Calculated properties

r²SCAN on HSE06 geometries predicts that Ga on Hf's site next to W on Hf's site in HfZrO4 (space group Pc) (polar orthorhombic phase, Hf and Zr in alternate (001) planes, charge 0, spin 1/2, about C1 symmetry, nucleus: Zr with 7 O at 2.06 to 2.27 Å, 3.39 Å from the atom with the most spin) (remark: not checked against measurements) has a ⁹¹Zr nuclear quadrupole coupling constant (NQCC) of 30.6 MHz. r²SCAN on HSE06 geometries gives a pair made of a C atom occupying an O lattice site and a Ge atom occupying a Zr lattice site in monoclinic ZrO2 (space group P21/c) (charge -1, spin 1/2, on the O site with 4 Zr at a mean 2.21 Å, about C1 symmetry, nucleus: Zr with 6 O at 2.05 to 2.30 Å and 1 C at 2.37 Å, 2.37 Å from the atom with the most spin) (remark: this charge is never the stable one) a ⁹¹Zr nuclear quadrupole coupling constant (NQCC) of -29.5 MHz and an atomic spin population (Voronoi partitioning) of 0.063 electrons.